Formula & Space group & System & Functional & Remark & Result \\
\hline
WMoO6 & P4cc & P substituting for O (next to 1 W), 1 in 24 & r2SCAN & - & lattice constant a 5.222 Å; lattice constant c 8.394 Å; mean distance from the doped site to its nearest neighbour 2.311 Å; change in volume per atom 5.503 % \\
TaTe2 & P63mc & atomically thin sheet, 1 monolayer & PET-OMAD-S (machine-learned potential) & doubtful: it includes the strain energy of another functional's geometry & energy of formation -0.33 eV per atom \\
BiGeTe2 & P2/m & - & PBEsol & - & computed band gap 0.00 eV \\
AlGa2In3S3Se3 & Cm & atomically thin sheet, 1 monolayer & PBE0@PBE & - & computed smallest direct gap 2.902 eV \\
AsKMg & P4/nmm & - & LDA & - & volume 25.2 Å³ per atom \\
GeSi2Sn & R3m & - & PBE & - & volume 24.8 Å³ per atom \\
Cs2F6Ti & P-3m1 & - & PBEsol & - & computed widest gap near the Fermi level 5.052 eV; computed gap between filled and empty levels 5.052 eV \\
BiNaSe2 & Fd-3m & (001)-oriented surface, 9.1 Å thick layer & HSE06@PBE & - & computed band gap 1.85 eV \\
GaS & - & neutral Ga vacancy in a sheet, 36-atom cell, Ga-rich & MACE-MPA-0 (machine-learned potential) & - & defect formation energy 2.74 eV \\
Au5Ga & R32 & V(Au)^0 defect (next to 10 Au and 2 Ga), 24-site supercell & PBEsol & - & density of states within about 0.4 eV of the Fermi level 0.347 states/eV per atom \\
Al3Ga2InN6 & Pm & V(Al)^0 defect (site 2 of 3), 24-site supercell & PBEsol & doubtful: the moment doesn't fit the electron count, so bands are partly filled on this k-mesh & net spin moment of the cell 2.63 μB; largest spin moment on one atom 0.473 μB \\
NaCu2 & Fd-3m & Pb substituting for Na, 1 in 8 & PBEsol+SOC & doubtful: it includes the strain energy of another functional's geometry & substitution energy -0.24 eV \\
FeNiPd & Imm2 & (010)-oriented surface, 7.0 Å thick layer & BLYP & - & net moment 1.34 μB per atom \\
6H-CdI2 & P3m1 & atomically thin sheet, 3-layer-thick film & HSE06 & - & ionization potential 6.92 eV \\
SiSn & Pmma & - & RPBE & - & density of states within about 0.4 eV of the Fermi level 0.100 states/eV per atom \\
GeSb2Se2Te2 & R3m & atomically thin sheet, 1 monolayer & HSE06 & - & computed band gap 0.67 eV \\